First-principles data

Aurivillius-phase SBT (space group Cmc2₁), Sn_Ta
functional: DD-RSH-CAM
remark: this charge state isn't settled
nearest-neighbour Sn–O distance, charge state +1: 2.01 Å
displacement of Sn from the lattice site in charge state +1: 0.07 Å
nearest-neighbour Sn–O distance, charge state -1: 1.99 Å
displacement of Sn from the lattice site in charge state -1: 0.03 Å